Simulation summary

Ti5Nb5Mo2 (space group No. 12) was studied in r2SCAN+rVV10, where its average DOS within approximately ±0.4 eV of the Fermi level equals 1.351 states/eV per atom.
A 2D form of In3Ga3SeTe5 (space group No. 8) (1 ML) was studied in rVV10, where its ΔEf equals -0.24 eV per atom.